Calculated properties

When a N–Ge defect pair (N_Si–Ge_Si) in Si (silicon) (charge 0, spin 1/2, about C3v symmetry, nucleus: Si with 3 Si at 2.34 to 2.35 Å and 1 Ge at 2.37 Å, 2.37 Å from the atom with the most spin, mean of 3 alike) is calculated with PBEsol on HSE06 geometries (remark: sensitive to the k-mesh), the ∫(ρ↑ − ρ↓) dV over the atom's Voronoi cell is 0.034 electrons.
We ran r2SCAN on HSE06 geometries on N on O's site next to interstitial H in monoclinic HfO2 (P21/c) (charge +1, spin 1/2, on the O site with 3 Hf at a mean 2.08 Å, about C1 symmetry, nucleus: Hf with 6 O at 2.05 to 2.24 Å and 1 N at 2.17 Å, 2.17 Å from the atom with the most spin) (remark: this charge is never the stable one) and found that its ∫(ρ↑ − ρ↓) dV over the atom's Voronoi cell is -0.011 electrons.